Calculations on the (001) OII-HfO2 surface (film 6.5 angstroms in thickness) with r2SCAN yield a calculated minimum direct band gap of 4.712 eV. Experiment gives bulk HfO2 (phase not stated) a smallest direct gap of 5.9 eV.
With PBEsol, we obtain for the (001) B1 PbS surface (film 17.7 angstroms in thickness) a calculated minimum direct band gap of 0.883 eV. Experimentally, bulk PbS (rocksalt, Fm-3m) has a smallest direct gap of 0.41 eV (300 K).